DFT results

SiO2(101) (α-cristobalite, single SiOH: 4.9 nm⁻²), Te atom (in C5H14OSbSiTe; bonded to Si and Sb) of the adsorbed product of the step O-Sb(OEt)2* + Te(SiMe3)2 → O-Sb(OEt)(Te(SiMe3))* + SiMe3(OEt) (earlier: Sb(OEt)3 binds at O-H and loses OEt as EtOH), surface coverage 0.61 nm⁻² by r2SCAN ΔSCF on r2SCAN+rVV10 geometries (remark: not checked against measurements; the product may have lower forms) -> initial-state part of the Te 3d5/2 shift (relative to Te bonded to 2 Si in gaseous Te(SiMe3)2) 0.91 eV